Calculated properties

* a Ga vacancy near the interface of SiO2 on GaN(1-100), 4.3 Å into the GaN from interface 2, at a site bonded to 4 N: hybrid DFT (HSE06) (remark: one site in one model; this method missed its lab check) vertical CTL from q = -1 to q = -2 with respect to the GaN VBM 2.53 eV, E(q = -2, geometry of q = -1) − E(q = -2, relaxed geometry) 0.66 eV, vertical CTL from q = -2 to q = -1 with respect to the GaN VBM 1.30 eV, E(q = -1, geometry of q = -2) − E(q = -1, relaxed geometry) 0.57 eV, mass-weighted distortion ΔQ (-1/-2) 1.9 amu^½ Å
* interstitial H in the near-interface region of the HfO2/GaN(0001) system, 1.2 Å into the GaN from interface 1, the Ga face, (0001), of GaN against HfO2, bonded to 1 N at charge +1, bonded to 1 Ga + 1 Hf at charge -1: hybrid DFT (HSE06) (remark: one site in one model; a metastable level; includes a wider rearrangement of the stack; the H stays a proton, with its electrons on the stack's own atoms; this method missed its lab check; includes rebonding) vertical CTL from q = 0 to q = +1 with respect to the GaN VBM 1.72 eV, E(q = +1, geometry of q = 0) − E(q = +1, relaxed geometry) 1.06 eV, mass-weighted distortion ΔQ (+1/0) 16.9 amu^½ Å